First-principles data

- beta-Ga2O3 in C2/m, N on O's site, charge 0, spin 1/2, on the O site with 3 Ga at a mean 1.87 Å, about Cs symmetry, nucleus: Ga with 6 O at 1.94 to 2.09 Å, 3.47 Å from the atom with the most spin: DD-PBE0 on HSE06 geometries (remark: the isotropic part lacks core polarization) isotropic hyperfine parameter a(⁶⁹Ga) -4.72 MHz, dipolar hyperfine coupling T(⁶⁹Ga) (A∥ = A_iso + 2T) 0.37 MHz
- gaseous SiFClBrI, name: bromochlorofluoroiodosilane: ωB97X-D3(BJ) Br–Si–I valence angle 111 deg, Cl–Si–F valence angle 108 deg, Cl–Si–I valence angle 111 deg, F–Si–I valence angle 109 deg